We ran r²SCAN on HfZrAg2 (P4mm) and found that its NN Ag–Ag separation is 2.86 Å, its first-neighbor distance r(Hf–Ag) is 2.91 Å and its first-neighbor distance r(Zr–Ag) is 2.94 Å. When CuSb₂F₈ (C2/m) is calculated with r2SCAN+U+rVV10, the first-neighbor distance r(Cu–F) is 1.83 Å and the first-neighbor distance r(Sb–F) is 2.00 Å.